DFT results

[PBEsol] ordered Ta0.5Nb0.5Mo2 (P-3m1): elastic modulus C33 = 345.5 GPa, elastic modulus C44 = 120.4 GPa, Drude plasma energy ħω_p averaged over directions = 7.800 eV, basal-plane Drude plasma energy ħω_p = 7.785 eV, bare c-axis plasma frequency ωp,c = 7.830 eV, ρ × λ (directional average) = 7.128 10⁻¹⁶ Ω m²
[PBEsol] Au3NbS3Te (R3m): elastic modulus C33 = 51.34 GPa, elastic modulus C44 = 25.77 GPa, largest normal-mode wavenumber at the simulation cell's Brillouin-zone center = 374.9 cm-1, Poisson's ratio (Hill) = 0.274, longitudinal sound velocity vl (polycrystalline) = 3.044 km s⁻¹, polycrystalline transverse sound velocity = 1.700 km s⁻¹
[HSE06] YSc3C2 (R-3m): elastic modulus C33 = 139.3 GPa, elastic modulus C44 = 29.93 GPa, largest normal-mode wavenumber at the simulation cell's Brillouin-zone center = 574.8 cm-1, enthalpy of mixing ΔH_mix from the R-3m end members Y2C and Sc2C = 23.78 meV atom⁻¹, Poisson's ratio (Hill) = 0.242, longitudinal sound velocity vl (polycrystalline) = 6.519 km s⁻¹
[PBEsol] BeO (P42/mnm): elastic modulus C33 = 459.1 GPa, elastic modulus C44 = 128.7 GPa, Poisson's ratio (Hill) = 0.240, longitudinal sound velocity vl (polycrystalline) = 11.38 km s⁻¹, polycrystalline transverse sound velocity = 6.653 km s⁻¹, Debye temperature from elastic wave velocities = 1140 K [experiment: BeO (P63mc): Poisson's ratio 0.26 (ceramic), transverse speed of sound 7280 m/s (porosity 0.006), Debye temperature 1173 K; BeO (bromellite, P63mc): longitudinal speed of sound 12.05 km/s (polycrystal, 298 K, ultrasonic interferometry)]
[PBEsol] PbGe2Si5 (P3m1): elastic modulus C33 = 126.0 GPa, elastic modulus C44 = 28.91 GPa, Poisson's ratio (Hill) = 0.309, longitudinal sound velocity vl (polycrystalline) = 5.025 km s⁻¹, polycrystalline transverse sound velocity = 2.643 km s⁻¹, Debye temperature from elastic wave velocities = 311.1 K
[PBEsol] Hf2Ti2C3 (I4/mmm): elastic modulus C33 = 379.3 GPa, elastic modulus C44 = 124.3 GPa, Poisson's ratio (Hill) = 0.228, longitudinal sound velocity vl (polycrystalline) = 6.542 km s⁻¹, polycrystalline transverse sound velocity = 3.885 km s⁻¹, Debye temperature from elastic wave velocities = 548.8 K
[PBEsol] Cd2PbSSeTe (I4mm): elastic modulus C33 = 101.3 GPa, elastic modulus C44 = 17.87 GPa, Poisson's ratio (Hill) = 0.322, longitudinal sound velocity vl (polycrystalline) = 3.514 km s⁻¹, polycrystalline transverse sound velocity = 1.800 km s⁻¹, Debye temperature from elastic wave velocities = 205.4 K
[HSE06] MgSc3Ir2 (P4/mmm): elastic modulus C33 = 132.1 GPa, elastic modulus C44 = 55.14 GPa, Poisson's ratio (Hill) = 0.211, longitudinal sound velocity vl (polycrystalline) = 4.783 km s⁻¹, polycrystalline transverse sound velocity = 2.896 km s⁻¹, Debye temperature from elastic wave velocities = 354.1 K
[PBEsol] Pt5AlGe (P4/mmm): elastic modulus C33 = 307.5 GPa, elastic modulus C44 = 102.4 GPa, Poisson's ratio (Hill) = 0.327, longitudinal sound velocity vl (polycrystalline) = 4.562 km s⁻¹, polycrystalline transverse sound velocity = 2.312 km s⁻¹, Debye temperature from elastic wave velocities = 310.4 K
[rev-vdW-DF2] Ra2AsI (R-3m): elastic modulus C33 = 34.21 GPa, elastic modulus C44 = 16.33 GPa, Poisson's ratio (Hill) = 0.274, longitudinal sound velocity vl (polycrystalline) = 2.633 km s⁻¹, polycrystalline transverse sound velocity = 1.469 km s⁻¹, Debye temperature from elastic wave velocities = 137.0 K
[PBEsol] ordered Mg0.5Cd0.5S0.5Te0.5 (R3m): elastic modulus C33 = 72.91 GPa, elastic modulus C44 = 11.97 GPa, Poisson's ratio (Hill) = 0.351, longitudinal sound velocity vl (polycrystalline) = 3.870 km s⁻¹, polycrystalline transverse sound velocity = 1.853 km s⁻¹, Debye temperature from elastic wave velocities = 203.7 K
[PBEsol] MgIr4Zn2Ga (P4/mmm): elastic modulus C33 = 294.1 GPa, elastic modulus C44 = 128.1 GPa, Poisson's ratio (Hill) = 0.303, longitudinal sound velocity vl (polycrystalline) = 4.796 km s⁻¹, polycrystalline transverse sound velocity = 2.549 km s⁻¹, Debye temperature from elastic wave velocities = 354.3 K
[PBEsol] CaZn3O4 (R-3m): elastic modulus C33 = 265.7 GPa, elastic modulus C44 = 56.75 GPa, Poisson's ratio (Hill) = 0.342, longitudinal sound velocity vl (polycrystalline) = 6.405 km s⁻¹, polycrystalline transverse sound velocity = 3.135 km s⁻¹, Debye temperature from elastic wave velocities = 478.2 K
[PBEsol] In3TeIS (P3m1): elastic modulus C33 = 40.00 GPa, elastic modulus C44 = 12.52 GPa, Drude plasma energy ħω_p averaged over directions = 2.341 eV, basal-plane Drude plasma energy ħω_p = 2.369 eV, bare c-axis plasma frequency ωp,c = 2.282 eV, ρ × λ (directional average) = 45.15 10⁻¹⁶ Ω m²
[PBEsol] TiVC (I41md): elastic modulus C33 = 201.5 GPa, elastic modulus C44 = 129.2 GPa, Poisson's ratio (Hill) = 0.312, longitudinal sound velocity vl (polycrystalline) = 7.339 km s⁻¹, polycrystalline transverse sound velocity = 3.839 km s⁻¹, Debye temperature from elastic wave velocities = 563.5 K
[PBEsol] CSi5 (P3m1): elastic modulus C33 = 264.5 GPa, elastic modulus C44 = 54.84 GPa, Poisson's ratio (Hill) = 0.264, Vickers hardness predicted by an empirical model = 8.638 GPa, longitudinal sound velocity vl (polycrystalline) = 8.368 km s⁻¹, polycrystalline transverse sound velocity = 4.741 km s⁻¹
[PBEsol] Lu2AuCuGe2 (P3m1): elastic modulus C33 = 154.8 GPa, elastic modulus C44 = 72.57 GPa, Drude plasma energy ħω_p averaged over directions = 1.953 eV, basal-plane Drude plasma energy ħω_p = 2.223 eV, ρ × λ (directional average) = 66.78 10⁻¹⁶ Ω m², product of resistivity and electron mean free path in the ab plane = 53.46 10⁻¹⁶ Ω m²
[r2SCAN+rVV10] Sn3S3Se2Te (P3m1): elastic modulus C33 = 28.23 GPa, elastic modulus C44 = 8.51 GPa, Poisson's ratio (Hill) = 0.275
[PBEsol] ordered Sr2.5Ca0.5MgAg2 (I4/mmm): elastic modulus C33 = 34.41 GPa, elastic modulus C44 = 17.82 GPa, Poisson's ratio (Hill) = 0.295, longitudinal sound velocity vl (polycrystalline) = 3.224 km s⁻¹, polycrystalline transverse sound velocity = 1.738 km s⁻¹, Debye temperature from elastic wave velocities = 186.4 K
[PBEsol] TaAuZn4 (P6/mmm): elastic modulus C33 = 238.6 GPa, elastic modulus C44 = 26.18 GPa, Drude plasma energy ħω_p averaged over directions = 4.964 eV, bare c-axis plasma frequency ωp,c = 5.961 eV, ρ × λ (directional average) = 12.71 10⁻¹⁶ Ω m², product of resistivity and electron mean free path in the ab plane = 16.33 10⁻¹⁶ Ω m²
[r2SCAN] CaIn2P2 (R-3m): elastic modulus C33 = 113.7 GPa, elastic modulus C44 = 34.70 GPa, Poisson's ratio (Hill) = 0.233, longitudinal sound velocity vl (polycrystalline) = 5.038 km s⁻¹, polycrystalline transverse sound velocity = 2.972 km s⁻¹, Debye temperature from elastic wave velocities = 335.9 K
[PBEsol] Sc2Ru3Sn (P-3m1): elastic modulus C33 = 300.1 GPa, elastic modulus C44 = 79.81 GPa, Poisson's ratio (Hill) = 0.306, longitudinal sound velocity vl (polycrystalline) = 5.632 km s⁻¹, polycrystalline transverse sound velocity = 2.977 km s⁻¹, Debye temperature from elastic wave velocities = 394.0 K
[PBEsol] CaPtCu4 (P-6m2): elastic modulus C33 = 246.2 GPa, elastic modulus C44 = 52.01 GPa, Drude plasma energy ħω_p averaged over directions = 4.846 eV, basal-plane Drude plasma energy ħω_p = 4.716 eV, bare c-axis plasma frequency ωp,c = 5.095 eV, ρ × λ (directional average) = 14.74 10⁻¹⁶ Ω m²
[PBEsol] Hf2Zr2CN3 (P4/mmm): elastic modulus C33 = 595.9 GPa, elastic modulus C44 = 141.7 GPa, Poisson's ratio (Hill) = 0.233, longitudinal sound velocity vl (polycrystalline) = 6.949 km s⁻¹, polycrystalline transverse sound velocity = 4.100 km s⁻¹, Debye temperature from elastic wave velocities = 593.8 K
[vdW-DF2] ZrWS3Te (P3m1): elastic modulus C33 = 34.12 GPa, elastic modulus C44 = 4.89 GPa, Poisson's ratio (Hill) = 0.297
[HSE06] ordered Ti0.5Zr0.5TaSi (I4mm): elastic modulus C33 = 352.6 GPa, elastic modulus C44 = 84.46 GPa, Poisson's ratio (Hill) = 0.324
[vdW-DF3-opt2] SrMg2La (P4/mmm): elastic modulus C33 = 43.00 GPa, elastic modulus C44 = 25.83 GPa, Poisson's ratio (Hill) = 0.237
[GFN1-xTB (tight binding)] Ge3C (P-3m1): elastic modulus C33 = 201.3 GPa, elastic modulus C44 = 35.31 GPa, Poisson's ratio (Hill) = 0.348, Vickers hardness predicted by an empirical model = 4.854 GPa, longitudinal sound velocity vl (polycrystalline) = 5.189 km s⁻¹, polycrystalline transverse sound velocity = 2.502 km s⁻¹
[r2SCAN] Ca2LuS3 (P-3m1): elastic modulus C33 = 130.7 GPa, elastic modulus C44 = 63.97 GPa, Poisson's ratio (Hill) = 0.218, longitudinal sound velocity vl (polycrystalline) = 5.656 km s⁻¹, polycrystalline transverse sound velocity = 3.395 km s⁻¹, Debye temperature from elastic wave velocities = 402.0 K
[PBEsol] ordered Ge3.5Si2.5C (R3m): elastic modulus C33 = 217.3 GPa, elastic modulus C44 = 53.67 GPa, Poisson's ratio (Hill) = 0.246, Vickers hardness predicted by an empirical model = 8.274 GPa, longitudinal sound velocity vl (polycrystalline) = 6.149 km s⁻¹, polycrystalline transverse sound velocity = 3.567 km s⁻¹
[rVV10] Ti4SnS5Se5 (P3m1): elastic modulus C33 = 39.44 GPa, elastic modulus C44 = 9.90 GPa, Poisson's ratio (Hill) = 0.262
[HSEsol] AlNbMo4 (P-3m1): elastic modulus C33 = 396.7 GPa, elastic modulus C44 = 75.62 GPa, Poisson's ratio (Hill) = 0.343, longitudinal sound velocity vl (polycrystalline) = 6.220 km s⁻¹, polycrystalline transverse sound velocity = 3.045 km s⁻¹, Debye temperature from elastic wave velocities = 409.2 K